{"compound": "HfWTi2O8", "space_group": "Cmm2", "method": "MS2", "remark": "doubtful: it includes the strain energy of another functional's geometry", "formation energy [eV/atom]": -2.96}
{"compound": "K2ZnSiH8", "space_group": "P3m1", "method": "r2SCAN+D3(BJ)", "formation energy [eV/atom]": -0.06}
{"compound": "Tb3Ni3Bi4", "space_group": "I-43d", "method": "PBE", "formation energy [eV/atom]": -0.56}
{"compound": "Na2Li2SSe", "space_group": "R3m", "method": "PBEsol", "formation energy [eV/atom]": -1.11}